Calculated properties

r2SCAN+rVV10 run on Nb cluster with 4 atoms on Mo(110), lowest-energy flat-lying configuration finished: smallest Nb-Nb separation within the cluster = 2.74 Å, min. distance to a surface molybdenum atom = 2.53 Å, net atomic charge summed over the cluster, Bader method = 0.79 e, Hirshfeld-partitioned net spin moment on the supported cluster = 0.0 μB, binding energy of the cluster to the surface, relative to the free cluster in the same frozen geometry (positive if bound) = 17.57 eV
r2SCAN+rVV10 run on Nb_n cluster (n = 4) adsorbed on a 1T-phase HfS2 monolayer, lowest-energy flat-lying configuration (remark: the flat form isn't level) finished: smallest Nb-Nb separation within the cluster = 2.39 Å, min. distance to a surface sulfur atom = 2.44 Å, net atomic charge summed over the cluster, Bader method = 2.35 e, Hirshfeld-partitioned net spin moment on the supported cluster = 0.0 μB, binding energy of the cluster to the surface, relative to the free cluster in the same frozen geometry (positive if bound) = 8.35 eV
r2SCAN+rVV10 run on Nb cluster with 4 atoms on Ta(110), lowest-energy 3D or upright configuration finished: smallest Nb-Nb separation within the cluster = 2.40 Å, min. distance to a surface tantalum atom = 2.65 Å, net atomic charge summed over the cluster, Bader method = 0.09 e, Hirshfeld-partitioned net spin moment on the supported cluster = 0.0 μB, binding energy of the cluster to the surface, relative to the free cluster in the same frozen geometry (positive if bound) = 12.95 eV
r2SCAN+rVV10 run on Nb_6/hydroxylated α-Al2O3(0001) with 15.3 μ-OH per nm², lowest-energy flat-lying configuration (remark: the program warned about an electronic state; the flat form isn't level) finished: smallest Nb-Nb separation within the cluster = 2.25 Å, min. distance to a surface hydrogen atom = 2.16 Å, net atomic charge summed over the cluster, Bader method = 0.56 e, Hirshfeld-partitioned net spin moment on the supported cluster = 0.1 μB, binding energy of the cluster to the surface, relative to the free cluster in the same frozen geometry (positive if bound) = 4.09 eV
DFT-PBEsol run on Nb_2 cluster on the bare TiN(111) surface with Ti as the outermost layer, lowest-energy flat-lying configuration (remark: includes a change of the slab's own moment; the program warned about an electronic state; the slab's magnetism may be an artefact) finished: smallest Nb-Nb separation within the cluster = 2.27 Å, min. distance to a surface titanium atom = 2.53 Å, net atomic charge summed over the cluster, Bader method = -0.90 e, Hirshfeld-partitioned net spin moment on the supported cluster = 0.0 μB, binding energy of the cluster to the surface, relative to the free cluster in the same frozen geometry (positive if bound) = 8.71 eV
r2SCAN+rVV10 run on 5-atom Nb cluster on CH3-terminated Si(111), with one CH3 per top-layer Si atom, lowest-energy 3D or upright configuration finished: smallest Nb-Nb separation within the cluster = 2.43 Å, min. distance to a surface hydrogen atom = 2.29 Å, net atomic charge summed over the cluster, Bader method = 0.39 e, Hirshfeld-partitioned net spin moment on the supported cluster = 1.1 μB, binding energy of the cluster to the surface, relative to the free cluster in the same frozen geometry (positive if bound) = 1.21 eV